Calculated properties

Formula  System  Functional  Remark  Energy change on moving the solute from its most stable bulk Cu site to the most stable segregation site (negative if bound) [eV]
Cl segregated to the Σ11 (332)[1-10] symmetric tilt GB in face-centred cubic Cu  0.83 solute atoms per nm²  DFT (PBEsol)  the same calculation in r2SCAN missed its lab check  -0.84